{"compound": "LaPd", "space_group": "P21/m", "method": "vdW-DF-C09", "average DOS within approximately ±0.4 eV of the Fermi level [states/eV per atom]": 0.773}